When A15 GaMo3 (under 3 GPa) is calculated with DFT-LDA, the D(E) averaged from about 0.2 eV below to about 0.2 eV above E_F is 0.432 states/eV per atom.
We ran revTPSS on CaCdSn2 [P4/mmm] (-1.2% isotropic strain within the (001) plane) and found that its V/N is 24.5 Å³ per atom.
When Ga5InSb6 [Cm] is calculated with PET-MAD-S 1.6 (machine-learned potential), the bulk modulus is 47 GPa.
We ran DFT (PBEsol) on YSc4N5 [R-3m] (+1% uniaxial strain along [0001], other dimensions held) and found that its average nearest-neighbor distance is 2.274 Å, its minimum distance from Y to its nearest neighbors is 2.363 Å and its longest Y–X distance (X = first-shell neighbor) is 2.363 Å.